DFT results

Crystal; Symmetry; Method; Result
AgSbCl4; C2/c; r2SCAN+rVV10; "density 3.94 g/cm3; energy relative to competing phases 43 meV/atom; atomisation energy per atom 2.76 eV per atom"
KFe2S3; Cmcm; DFT-r2SCAN; "largest atom-resolved magnetic moment 3.07 Bohr magnetons; magnetization 0.00 T"
η-Fe2C; -; DFT-r2SCAN; V/N 9 Å³ per atom
Cu2HgSiSe3S; Cm; DFT-r2SCAN; ε_elec from r2SCAN 10.32